Computed values

Calculations on C on Se's site in rock-salt PbSe in Fm-3m (with the pure elements as reservoirs) with rev-vdW-DF2 with HSE06 band edges (remark: not checked against measurements) yield a defect formation energy E^f for a mid-gap Fermi level of 5.08 eV and a thermodynamically stable charge state at E_F = E_VBM + E_g/2 of -2 e.
Calculations on an O atom (bonded to 1 Ga and 2 Zn; 3.57 Å from the defect) at an O vacancy holding one H (charge +1; as H on metal; the missing O was bonded to 1 Ga and 3 Zn; nearest metals Zn at 1.9 Å, Zn at 1.9 Å, Ga at 2.0 Å, Zn at 2.4 Å and Zn at 3.7 Å) in gallium zinc oxide (amorphous, 1 Ga per 1 Zn) with HSE06 on r2SCAN geometries (remark: such values missed their lab check; a learned potential made the glass) yield a ¹⁷O quadrupole coupling C_Q (eQV_zz/h) of 6.05 MHz.
With HSE06 ΔSCF on r2SCAN+rVV10 geometries, we obtain for a surface Ga atom (bonded to 4 N, and to Al of the adsorbate; 1.2 Å below the adsorbate-free surface's top heavy atom) beside intact adsorbed AlCl3 on bare GaN(101̄0) surface (coverage 1.01 per nm²) (remark: its lab check passed, but had no case like this; at best metastable, as a reacted form is lower) a XPS chemical shift of Ga 2p3/2 from the substrate component of 0.22 eV.
Calculations on the (As_Si–Sb_Si) defect complex in c-elemental silicon (net spin 0 μB at charge +2 and 1 μB at charge +1) with HISS (remark: the pair isn't bound at some charges; this method missed its lab check) yield a trap level E_t − E_v (+1/+2) of 1.02 eV and a trap depth E_c − E_t (+1/+2) of 0.40 eV.
With ωB97X-D3(BJ), we obtain for the gas-phase silylation ScCp2Cl + Si2H6 → Sc(SiH3)Cp2 + SiH3Cl a d(Sc–Si) of the new bond in the first product of 2.69 Å, a Mayer bond order of the new Sc-Si bond in the first product of 0.87, a Hirshfeld charge q(Sc) in the first product of 0.39 e, a Si-Cl bond length in the second product (bond formed by the reaction) of 2.05 Å, a Mayer bond order of the new Si-Cl bond in the second product of 1.13 and a Hirshfeld atomic charge of Si in the second reaction product of 0.34 e.
With HSE06 on r2SCAN+rVV10 geometries, we obtain for Pca2₁ Hf₀.₅Zr₀.₅O₂ with 12.5% Gd on cation sites, compensated by vacancies on 3.12% of O sites ((001) film at 0% biaxial strain, one quasi-random Hf14Zr14Gd4O62 cell, uniform polarization reversal with oxygen crossing the cation planes, through Pbcm) (remark: 4f levels left out) a calculated energy band gap (at the transition state) of 4.8 eV.
Calculations on the point defect Ni_In in Al₃InP₄ in P4̄3m, No. 215 (an ordered alloy) with r2SCAN with HSE06 band edges (remark: a charge may not be stable; this method missed its lab check) yield a highest stable defect charge state of 1 e and a minimum stable charge q_min of -2 e.
With r²SCAN, we obtain for the (100) surface of HfSi2 in Cmcm (C49 structure, axes c < a < b, 16.5 Å slab, relaxed in the 1×1 cell, a cut that shares one atomic plane's atoms between the two sides, with 1 Hf and 1 Si per cell outermost on one side and 1 Hf and 3 Si per cell on the other, on the side cut with 1 Hf and 3 Si per cell outermost, for the outermost Si atom) (remark: r2SCAN probably overstates the clean faces' magnetism) an out-of-plane displacement Δz from the bulk site (positive outward) of 0.90 Å, an in-plane displacement from the bulk position of 2.29 Å, a Bader effective charge Q of -0.12 e, a minimum Si-Si distance of 2.326 Å and an on-site magnetic moment m of 0.00 Bohr magnetons.
Calculations on antipolar orthorhombic (Pbca) ZrO2 with S on 6.25% of the anion sites (stress-free, Zr32O60S4 cell) with r2SCAN+rVV10 (remark: not checked against measurements) yield a calculated energy band gap (counting any defect levels) of 2.8 eV.
With rev-vdW-DF2, we obtain for an ordered monolayer of the amine C10H6F17N (R-NH2 → RNH2*, R = 1H,1H,2H,2H-perfluorodecyl) on bare MgO(100) surface (3.25 molecules per nm², 2 per cell) (remark: this kind of calculation missed its lab check; such tilts were far too large) an average inclination of the tails to the substrate normal of 29.5 deg.
Calculations on the aqueous cleavage of the Si-Ge bond of SiH-Ge at a corner of a ten-atom cage cut from silicon and capped with H, as on a (111) face, with Si elsewhere (a cluster model of SiGe) by F⁻ (3 further explicit waters, etchant at 1 mol/L, associative path) with ωB97M-V/SMD//B3LYP-D4 (remark: this method missed its lab check) yield a ΔE_elec of the product complex vs. separated reactants of -50.3 kJ/mol.
Calculations on an extra Rh atom in amorphous In2O3 (charge +3, Fermi level at mid-gap, mean over cells' lowest sites) with r²SCAN (remark: not checked against measurements; a learned potential made the glass; charge or spin leaves the guest in some cells) yield a heat of solution relative to bulk Rh of -1.56 eV and a solution energy referenced to the isolated Rh atom of -6.97 eV.
With r2SCAN ΔSCF on r2SCAN+rVV10 geometries, we obtain for a surface O atom (bonded to N of the adsorbate; 2.0 Å above the adsorbate-free surface's top heavy atom) beside reacted NF3 (split into NO (with O from the slab, with no bond to the surface) and 3 × F (on Ga)) on clean (010) surface of β-Ga₂O₃ (coverage 0.73 per nm²) (remark: its lab check passed, but had no case like this; the surface is metastable, as it has a lower form; other products may be lower) an O 1s CLS in the initial-state approximation, relative to the substrate peak of 4.97 eV.
Calculations on H loss from adsorbed Si₃H₈ to give SiH₃SiHSiH₃* and H* on the Ni/Si termination of NiSi(111) after preadsorption of 2.6 PF₃/nm² (1.16 nm² cell) with harmonic transition-state theory on optB88-vdW//rev-vdW-DF2 (remark: the same calculation in rev-vdW-DF2 missed its lab check on clean surfaces' barriers; any barrier to entering the layer is left out) yield a log10 of the reactive sticking probability at 300 °C, assuming no blocking by the layer of -2.6.
With r²SCAN, we obtain for vanadium aluminium carbide in P6₃/mmc, No. 194 (MAX-phase structure, in shear on (10-10) along [-12-10], other stresses relaxed) a lowest vibrational frequency of a small supercell strained 24.5% in shear (rigid translations removed, imaginary shown as negative) of 2.93 THz.
Calculations on the gas-phase dissociation Pt(MeCp)HMe2 → Pt(MeCp)Me2 + H with PBE0-D3(BJ)//ωB97X-D3(BJ) (remark: not checked against measurements) yield a BDE(0 K) of 2.77 eV.
Calculations on the ligand-exchange pathway from HfCl₄ + SiF₄ to HfCl₃F + SiClF₃ in the gas phase with PBE0-D3(BJ)//ωB97X-D3(BJ) (remark: not checked against measurements) yield a 298 K reaction enthalpy of 31.7 kJ/mol.
With HISS, we obtain for the point defect Be_Al in 2H-aluminium nitride (net spin 1 μB at charge 0 and 0 μB at charge -1) (remark: such values missed their lab check) an emission FWHM at 0 K for electron capture in charge state 0 of 0.57 eV.
Calculations on (111) cleavage with Mn replacing Ir atoms at the fracture plane in iridium in Fm3̄m, No. 225 (3.91 Mn per nm² or 1 per 4 primitive cells of the plane, neutral cell, cut between atomic planes 2.22 Å apart) with r2SCAN+rVV10 on r2SCAN geometries (remark: not checked against measurements) yield a change in work of separation per Mn solute atom vs. the undoped crystal, without surface relaxation of -0.10 eV, a σ_max of the rigid traction–separation curve (estimated at the r²SCAN peak position) of 42.9 GPa and a relative change in cohesive strength vs. the pure crystal (estimated at the r2SCAN peak-stress separation) of -4.9 %.
With harmonic transition-state theory on RPBE//rev-vdW-DF2, we obtain for the reaction Ti(CH3)2Cp2* → Ti(CH3)2(Cp)* + (Cp)* on Si-terminated C54-TiSi2(111) precovered with 8.8 Cl per nm² (1.82 nm² cell) (remark: the barrier may be far too high, as the path may not begin at the reactant's lowest pose; the surface itself rearranges; counts from the reactant's rearranged layer; the top may be too high, as its layer is in a higher form than the reactant's; may include a further rebuilding of the surface; a lower path may have been missed; only an estimate, as no saddle converged; may be too fast, as any rise to the separated fragments isn't counted) a log10 of the reactive sticking probability at 300 °C, assuming no blocking by the layer of -33.1.
With r²SCAN, we obtain for substitutional Fe on the Ga site at the Sb-core 30° Shockley partial in gallium(III) antimonide in F4̄3m, No. 216 (Burgers vector 1/6⟨112⟩, line along ⟨110⟩, glide plane (111), core structure: glide set, with its core atoms paired along the line, one defect per 17.3 Å of line) (remark: this method missed its lab check in Si; includes the potential of a charged line, which depends on the cell) a defect–dislocation interaction energy at defect charge q = -1, with attraction counted as positive of 0.44 eV.
With HSE06 ΔSCF on r2SCAN+rVV10 geometries, we obtain for a C atom (in a molecule with no bond to the surface; bonded to H and 2 C; one of 5 alike) of intact adsorbed aniline on amorphous SiO2 with 4.1 OH per nm² (coverage 0.69 per nm²) (remark: not checked against measurements; one small patch, and a learned potential made the glass; the surface is metastable, as it has a lower form) a C 1s XPS chemical shift vs. C bonded to H and 2 C in gaseous aniline, mean of 5 such atoms of 0.06 eV.
With HSE06, we obtain for Cd on Ga's site next to Zn on Ga's site in zinc-blende GaP in F-43m (charge -1, spin 1/2, about Cs symmetry, nucleus: P with 2 Ga at 2.31 Å, 1 Zn at 2.36 Å and 1 Cd at 2.55 Å, with the most spin) (remark: the isotropic part lacks core polarization) a smallest-magnitude principal value of the ³¹P hyperfine tensor of -56.1 MHz, a ³¹P hyperfine parameter A_yy (principal value of intermediate magnitude) of -58.4 MHz and a largest-magnitude principal value of the ³¹P hyperfine tensor of 309 MHz.
With rev-vdW-DF2 with spin-orbit coupling, we obtain for a bilayer of ZrSSe (S-Zr-Se from the bottom) on ZrSSe (Se-Zr-S from the bottom) in AcB AcB stacking (sites lettered from the bottom, anions in capitals) (remark: not checked against measurements) a vacuum-aligned VBM at Γ (upper-side vacuum) of -5.872 eV, a VBM weight on layer 1 from the bottom of 50 %, a VBM weight on layer 2 from the bottom of 50 %, a M-point conduction-band minimum (CBM) measured from the upper-surface vacuum level of -5.429 eV, a fraction of the CBM state localized on layer 1 from the bottom of 50 % and a fraction of the CBM state localized on layer 2 from the bottom of 50 %.